| Crystal | Symmetry | Case | Theory | Remark | Result |
|---|---|---|---|---|---|
| ordered In0.125Ga0.875As0.125P0.875 | Pm | pair in the far arrangement | DFT-HSE06 | - | theoretical widest band gap in the vicinity of the Fermi level 2.045 eV; theoretical HOMO-LUMO gap 2.045 eV |
| Hf2Ti3Nb3C4 | P3m1 | P substituting for C (P_C) (site 3 of 4), substituted fraction x = 1/16 | r2SCAN+rVV10+SOC | - | mean density of states in a window of roughly ±0.4 eV centred on EF 0.627 states/eV per atom |
| Mg2YSnN | P4/mmm | neutral Sn antisite on the Y site (Sn_Y), 30-atom supercell, elemental reference states | DFT-PBEsol | - | E_form 3.92 eV |
| FeGa | R-3m | Cu substituting for Fe (site 1 of 3), 1 in 13 | r2SCAN+rVV10 | - | mean density of states in a window of roughly ±0.4 eV centred on EF 0.433 states/eV per atom; spin polarisation in the vicinity of the Fermi level -57.62 %; M_tot per cell 27.78 μB; largest single-site spin moment (m_max) 2.643 μB |
| RbCaBrI2 | P21/m | S substituting for Br (S_Br), substituted fraction x = 1/6 | DFT (LDA) | - | M_tot per cell 1 μB; largest single-site spin moment (m_max) 0.808 μB |
| ordered Zr0.5Ti1.5V3Ir | R3m | - | DFT-r2SCAN | - | calculated density 8.378 g cm⁻³; mean nearest-neighbour (NN) spacing 2.659 angstrom; lattice parameter a 5.034 angstrom; c lattice constant 25.06 angstrom; mean Zr–neighbor distance (16 nearest neighbors) 3.017 angstrom; mean Ti–neighbor distance (16 nearest neighbors) 2.995 angstrom |
| FeIrMnGa | F-43m | - | DFT-HSE06 | - | magnetic moment 2.02 μ_B/atom |
| ZnSiPAs | I212121 | Ge substituting for P (Ge_P), substituted fraction x = 1/8 | DFT-r2SCAN | - | lattice parameter a 5.460 angstrom; b 5.526 angstrom; c lattice constant 10.79 angstrom; average distance from the impurity site to the 4 nearest atoms 2.406 angstrom; atomic volume change ΔΩ/Ω0 0.963 % |
| ScVFe4 | F-43m | - | r2SCAN+rVV10 | doubtful | mean density of states in a window of roughly ±0.4 eV centred on EF 0.737 states/eV per atom; spin polarisation in the vicinity of the Fermi level -37.99 %; largest single-site spin moment (m_max) 2.607 μB |
| IrCoNiAl3 | Amm2 | (010)-oriented surface, film thickness 6.2 Å | DFT-PBEsol | - | workfunction 4.97 eV |
| Fe4Rh5Cu | P4/mmm | (101)-oriented surface, film thickness 11.7 Å | HISS | - | theoretical bandgap 0.00 eV |
| La2Ir3Hg | R-3m | - | DFT-r2SCAN | - | E_form -0.54 eV per atom |
| Pt3Pd2Ga | C2/m | - | PET-MAD-S 1.6 (machine-learned potential) | - | bulk elastic modulus 189 GPa |
| K2ZnPo2 | Ibam | - | LC-ωPBE | - | theoretical widest band gap in the vicinity of the Fermi level 6.020 eV; theoretical HOMO-LUMO gap 6.020 eV |
| ZnInGeN3 | P21 | Si substituting for Ge (Si_Ge), substituted fraction x = 1/6 | DFT-HSE06 | - | theoretical widest band gap in the vicinity of the Fermi level 2.293 eV; theoretical HOMO-LUMO gap 2.293 eV |
| Sr2Pt5Ag5 | Pmmm | Cu substituting for Ag (Cu_Ag) (12-fold site), substituted fraction x = 1/10 | DFT-r2SCAN | - | substitutional energy -0.05 eV |
| ordered In0.8Al0.2As0.6Sb0.4 | R3m | (11-20)-oriented surface, film thickness 4.4 Å | optPBE-vdW | - | VBM depth below vacuum 5.22 eV |
| Ti3Ru2Pt | P4/mmm | - | MACE-MPA-0 (machine-learned potential) | - | cell volume per atom 15.0 A^3/atom |
| Ba3OsRu2Rh3P6 | F222 | - | HSEsol | - | theoretical bandgap 0.00 eV |
| BeZn3Te4 | I-42m | (100)-oriented surface, film thickness 14.9 Å | DFT-HSE06 | - | VBM depth below vacuum 5.99 eV |
| Ir3Zn | P-6m2 | (11-20)-oriented surface, film thickness 8.2 Å | DFT-r2SCAN | doubtful: it includes the strain energy of another functional's geometry | γ_surf 2.60 J/m^2 |
| InAl2P2Sb | I-4m2 | (100)-oriented surface, film thickness 4.1 Å | DFT-PBEsol | - | γ_surf 0.60 J/m^2 |
| HgC4N2H4Br2 | C2/m | neutral C antisite on the N site (C_N), 26-atom supercell | M05-2X | - | theoretical HOMO-LUMO gap 3.999 eV; M_tot per cell 1 μB; largest single-site spin moment (m_max) 0.358 μB |
| Zr5Te4 | I4/m | Se substituting for Te (Se_Te), substituted fraction x = 1/12 | DFT-r2SCAN | - | lattice parameter a 10.83 angstrom; c lattice constant 3.860 angstrom; average distance from the impurity site to the 6 nearest atoms 2.825 angstrom; atomic volume change ΔΩ/Ω0 -1.059 % |
| SrCrMn2F8 | Cmmm | (100)-oriented surface, film thickness 3.5 Å | DFT-r2SCAN | not the ground state | theoretical bandgap 0.00 eV |
| Cu2Al3 | P-3m1 | Li substituting for Cu (Li_Cu), substituted fraction x = 1/12 | DFT-HSE06 | doubtful: it includes the strain energy of another functional's geometry | substitutional energy 0.56 eV |
| Bi4Sb2SeTe8 | P3m1 | neutral Te vacancy (V_Te) (site 2 of 8), 45-atom supercell | HSE06+D3(BJ) | - | theoretical widest band gap in the vicinity of the Fermi level 0.738 eV; theoretical HOMO-LUMO gap 0.738 eV |
| M-YTaO4 | C2/c | Ca substituting for Ta, 1 in 4 | DFT-PBEsol | - | M_tot per cell 3 μB; largest single-site spin moment (m_max) 0.529 μB |
| ordered Ba2IrAl0.5Ga0.5 | Pm | - | DFT-HSE06 | - | cell volume per atom 37.6 A^3/atom |
| CrGe2F6 | P-1 | neutral Cr vacancy (V_Cr), 36-atom supercell, elemental reference states | DFT (LDA) | doubtful: it includes the strain energy of another functional's geometry | E_form -0.95 eV |
| silicon monotelluride | Cmc21 | 2D slab, 3-layer | optPBE-vdW | - | electron affinity 4.36 eV |
| SrMg8Zn4 | C2/m | - | r2SCAN+SOC | doubtful | mean density of states in a window of roughly ±0.4 eV centred on EF 0.361 states/eV per atom |